{"formula": "amorphous InGaZnO4", "case": "In atom (bonded to 4 O and 1 H; to 5 O without the defect; 1.88 Å from the defect) at interstitial H (charge -1; as H on metal; nearest metals Ga at 1.8 Å, In at 1.9 Å, Ga at 2.7 Å, Zn at 3.0 Å and In at 3.1 Å)", "xc": "HSE06 on r2SCAN geometries", "remark": "such values missed their lab check, which had only other elements; a learned potential made the glass; usually not the lowest form at this charge", "C_Q (e²qQ/h) of ¹¹⁵In [MHz]": -216}